DFT results

| Compound | Symmetry | Theory | Remark | Highest Γ-point phonon frequency [cm-1] |
|---|---|---|---|---|
| InGaSeTe | P-6m2 | r2SCAN+rVV10 | without LO-TO splitting | 282 |